crystal, symmetry, method, compression modulus [GPa]
Sn3Co8Mn3BaSb2, P4/mmm, r2SCAN, 94
SnLa2BaOS, P4/nmm, PBEsol, 59
HfTiNb2C4, Cmmm, r2SCAN, 284
MoV3CrO12, C2, r2SCAN+U, 74